Computed values

Formula, Symmetry, Case, measured, Method, Computed largest gap near EF [eV], Computed HOMO-LUMO energy gap ΔEHL [eV]
SiO2, P213, "neutral O vacancy (site 2 of 2), 24-atom cell", undoped SiO2 (amorphous): band gap 8.9 eV (approximate), HSE06, 7.179, 7.179